Calculated properties

Formula  Space group  System  Functional  Remark  Result
Mo (110), bare  -  reaction CH3S* + H2 → MeSH + H* at a full inhibitor layer of methanethiol (bound by MeSH → CH3S* + ½ H2; 7.8 per nm²), 10 Pa gas pressure, 1.54 nm² cell  transition-state theory on optB88-vdW//r²SCAN+rVV10  r2SCAN+rVV10 missed its lab check on layers' densities and losses  kB T² d ln k/dT for the reaction from the adsorbed state at 250 °C 1.05 eV; log10(k/s⁻¹) from the adsorbed state at 250 °C -1.5; decadic logarithm of the reverse reaction rate constant, k in s⁻¹, at 250 °C 11.0; lg of the reactive collision probability at the surface at 250 °C -13.2
baddeleyite-type HfO2  -  Rh interstitial defect (Rh_i), spin-polarized, total moment 0 μB at charge state +3 and 1 μB at charge state +2  DFT-r2SCAN  a lower electronic state was found; such values missed their lab check  FWHM at 0 K of the luminescence from electron capture by a centre of charge +3 0.63 eV
intermediate in the aqueous cleavage of the Si-C bond of Si(OH)3-CH2SiH3 (a cluster model of SiC or SiCO) by OH⁻  -  3 further explicit waters, etchant at 1 mol/L, associative path; at this point: adduct  ωB97M-V/SMD//B3LYP-D4  -  WBI of the Si–C bond to the leaving group 0.72; IAO-derived charge of the silicon center 1.77 e; IAO charge on the leaving C -1.11 e
atomic Cl adsorbed on Si-terminated hexagonal MoSi2(10-11)  -  -  detailed balance with unit sticking on optB88-vdW//rev-vdW-DF2  the same calculation in rev-vdW-DF2 missed its lab check on binding energies  log10 of the desorption rate constant in s⁻¹ at 200 °C -23.1; log10 of the desorption rate constant in s⁻¹ at 300 °C -16.5; log10 of the desorption rate constant in s⁻¹ at 400 °C -11.9
gas-phase reaction BiH2Cl → BiH + HCl  -  -  CCSD(T)//PBE0-D3(BJ)  not checked against measurements; spin-orbit coupling is treated only roughly  heat of reaction at 298 K (ΔH, negative if exothermic) 65.0 kJ/mol
diamond cubic Si  Fd-3m  C–N complex (C_Si–N_i), charge -1, Cs symmetry, atom: the defect's N, with 2 Si as neighbours  DFT-r2SCAN  -  Einstein wavenumber ν̃_E in the stiffest direction with the remaining atoms held fixed 1141 cm⁻¹; Einstein wavenumber along the intermediate principal axis (all other atoms fixed) 330 cm⁻¹; lowest principal Einstein frequency of the atom with the rest of the lattice held fixed 126 cm⁻¹
(101) face of alpha-cristobalite SiO2 with 2.4 O-bound trimethylsilyl groups and 2.4 OH groups per square nanometre  -  surface O atom (bonded to H and Si, and to B of the adsorbate; 3.2 Å below the adsorbate-free surface's top heavy atom) beside intact adsorbed BF3, adsorbed at a surface density of 0.61 × 10¹⁴ per cm²  HSE06 ΔSCF on r²SCAN+rVV10 geometries  its lab check passed, but had no case like this; one of several forms of this termination  O 1s XPS binding energy referred to the vacuum level of the surface before adsorption and calibrated to a single measured peak 539.63 eV; O 1s BE shift from the substrate signal 2.40 eV
amorphous indium zinc oxide with an atomic In:Zn ratio of 1:3  -  In atom (bonded to 5 O; 2.58 Å from the defect) at interstitial H (charge +1; as a hydroxyl; nearest metals Zn at 2.5 Å, In at 2.6 Å, Zn at 2.6 Å, Zn at 2.6 Å and Zn at 2.6 Å)  LAK on r²SCAN geometries  such values missed their lab check, which had only other elements; a learned potential made the glass  ¹¹⁵In NQCC (C_Q) 276 MHz
gas-phase reaction Ta(NEtMe)5 + H2S → Ta(NEtMe)4(SH) + HNEtMe  -  -  transition-state theory on r²SCAN-D4//PBE0-D3(BJ)  not checked against measurements; the barrier from the reactants' complex may be much higher  base-10 logarithm of the per-molecule reaction rate in s⁻¹ at 200 °C and p(co-reactant) = 100 Pa -0.2; base-10 logarithm of the per-molecule reaction rate in s⁻¹ at 300 °C and p(co-reactant) = 100 Pa 0.1; base-10 logarithm of the per-molecule reaction rate in s⁻¹ at 400 °C and p(co-reactant) = 100 Pa 0.3
bismuth copper sulfide Bi5Cu4S10  C2/m  crystal structure from r²SCAN, cell edges b, c, a in order of increasing length  DFT-r2SCAN  -  vF (Fermi-surface average) 2.42 ×10⁵ m/s
OH adsorbed on bare NiAl(110)  -  coverage 1.08 per nm², intact  r²SCAN+rVV10  a lower site may have been missed  adsorbate charge state from Bader charge analysis (net charge, electron gain negative) -0.89 e; work function shift upon adsorption -0.58 eV; modulus of the adsorbate's Hirshfeld-projected spin magnetic moment 0.00 μB
Ti in place of one Si atom in the top plane of the Si/Ti-terminated Ti5Si3(0001) surface  -  -  rev-vdW-DF2  -  Ti height above the topmost atoms of the clean surface 0.07 Å; Ti displacement from the ideal lattice site 0.26 Å; nearest Ti–Ti distance for the Ti atom 2.56 Å; d_min(Ti–Si) 2.85 Å; Bader effective charge of Ti -0.16 e; maximum host-atom displacement 0.44 Å
HfO2:Be (Pca2₁, 3.12% cation-site substitution, 1.56% of O sites vacant for charge balance)  -  (111) film, +2% biaxial strain, one Hf31BeO63 SQS  r²SCAN+rVV10  -  volumetric mass density 10.035 g cm⁻³; effective polar vibrational mode frequency 287 cm⁻¹
RuAl (CsCl structure) Σ3 (112)[1-10] STGB containing Al substituted for Ru  -  1.15 solute atoms/nm²  RPBE  not checked against measurements  segregation energy from the same sort of site in bulk RuAl (negative if bound) at the most stable site -0.64 eV
clean InN(0001)-2×2 with In adatoms  -  neutral Mg atom on In's site, 1.30 nm² cell  RPBE//r²SCAN+rVV10  r2SCAN+rVV10 missed its lab check; includes a rearrangement of the surface; its electronic state is in doubt; the polar slab has an unscreened field  segregation energy from the fifth atomic layer to the top atomic layer (a site that bears an adatom) (negative if favourable) -0.57 eV
sixth transition state in the aqueous cleavage of the Si-N bond of Si(SiH3)(NH2)2-NHSiH3 (a cluster model of silicon-rich nitride) by HF  -  3 further explicit waters, etchant at 1 mol/L, associative path; at this point: Si-N breaks  B3LYP-D4/C-PCM  -  Si–N_LG distance (LG: leaving group) 2.507 Å; absolute value of the imaginary frequency 71 cm⁻¹